Simulation summary

Q: What does r2SCAN+rVV10 give for Cs3GeF7 (Pm-3m)?
A: The net magnetization is 0.00 μ_B/atom.

Q: What does DFT-PBEsol give for AlPt$_2$Y (P6$_3$/mmc) (compare: mixture)?
A: The band gap calculated with the PBEsol functional is 0.00 eV.

Task: estimate the DFT-r2SCAN result for V2MoSi (P42/mmc).
Answer: crystal density 6.99 g/cm³, E$_{compound}$ − E$_{competing}$ phases 22 meV/atom, atomisation energy per atom 5.40 eV per atom and DOS at the Fermi level 0.46 per eV per atom

Q: What does DFT-HSE06 give for PdMgSi$_2$S$_6$ (C2/m)?
A: The calculated minimum vertical gap between the valence and conduction bands is 2.62 eV.

Q: What does DFT-r2SCAN give for NbNiBa$_2$O$_6$ (R$\bar{3}$m)?
A: The formation enthalpy is -2.69 eV per atom.

Q: What does DD-RSH-CAM with spin-orbit coupling give for Rb3KNa2P2 (P-4m2)?
A: The calculated lowest direct band-to-band transition energy minus band gap in DD-RSH-CAM is 0.15 eV.

Task: estimate the DFT-r2SCAN result for MgPd (P4/mmm) (no spin).
Answer: calculated energy gap 0.00 eV

Task: estimate the r2SCAN+U result for MoCrO$_4$ (Pm).
Answer: average volume per atom 11.2 Å³ per atom

Q: What does HSEsol give for Cu$_2$RbBr$_3$ (Cmcm)?
A: The calculated minimum vertical gap between the valence and conduction bands is 3.26 eV, the crystal density is 4.50 g/cm³ and the E$_{compound}$ − E$_{competing}$ phases is -9 meV/atom.

Task: estimate the DFT-PBE result for BeZnS$_2$ (P4$_1$2$_1$2).
Answer: net magnetization 0.00 μ_B/atom

Task: estimate the DFT-HSE06 result for AlBe$_2$AgTe$_4$ (I$\bar{4}$).
Answer: average volume per atom 26.2 Å³ per atom

Q: What does DFT-r2SCAN give for PtMgYLi (F$\bar{4}$3m)?
A: The formation enthalpy is -0.68 eV per atom.

Task: estimate the DFT-r2SCAN result for CrScP (P4/nmm).
Answer: crystal density 4.53 g/cm³, E$_{compound}$ − E$_{competing}$ phases 117 meV/atom, atomisation energy per atom 4.64 eV per atom and DOS at the Fermi level 0.43 per eV per atom

Q: What does the Bethe-Salpeter equation (on r2SCAN's bands) give for BeCO$_3$ (beryllium carbonate) (P3$_1$21) (gap: HSE06)?
A: The Bethe-Salpeter binding energy E$_b$ of the first singlet exciton is 3.297 eV, the energy of the first bright exciton relative to the lowest singlet exciton is 1389 meV, the total oscillator strength of the first bright excitonic transition is 0.26 per nm³, the oscillator strength f of the lowest-energy bright exciton, maximized over light polarization is 0.8 per nm³ and the ΔE$_{ST}$ is 328.5 meV.

Task: estimate the DFT-r2SCAN result for FeHfB$_3$ (Cmcm).
Answer: maximum local magnetic moment 2.13 μB, saturation magnetisation μ_0M_s 0.00 T, Fermi-level spin polarization magnitude 0.0 % and energy change from FM to the most stable non-FM ordering -70 meV per magnetic atom

Task: estimate the DFT-PBE result for PtCuF$_6$ (P$\bar{1}$).
Answer: maximum local magnetic moment 0.65 μB, saturation magnetisation μ_0M_s 0.11 T, Fermi-level spin polarization magnitude 100 % and energy change from FM to the most stable non-FM ordering 1 meV per magnetic atom

Q: What does r2SCAN+rVV10 give for AuHgI$_3$ (Cc) (non-spin-polarized)?
A: The crystal density is 6.80 g/cm³ and the atomisation energy per atom is 1.95 eV per atom.

Q: What does DFT-r2SCAN give for Ga$_2$AgNaTe$_4$ (I$\bar{4}$)?
A: The net magnetization is 0.00 μ_B/atom.

Q: What does DFT-HSE06 give for BeLiBO$_3$ (Cc)?
A: The calculated minimum vertical gap between the valence and conduction bands is 8.58 eV.

Q: What does DFT-HSE06 give for Li10CrSi3O14 (P1)?
A: The calculated minimum vertical gap between the valence and conduction bands is 2.07 eV.

Q: What does r2SCAN+rVV10 give for CmPS (Pnma)?
A: The B$_0$ is 89 GPa.

Task: estimate the DFT-HSE06 result for Li2PdCl4 (C2/m).
Answer: calculated minimum vertical gap between the valence and conduction bands 2.74 eV

Q: What does DFT-r2SCAN give for ReCa$_2$H$_6$ (Fm$\bar{3}$m)?
A: The average volume per atom is 10.9 Å³ per atom.

Task: estimate the DFT-r2SCAN result for ZnYbGe (P6$_3$/mmc).
Answer: modulus of rigidity (G) 41.4 GPa and modulus of elasticity 101 GPa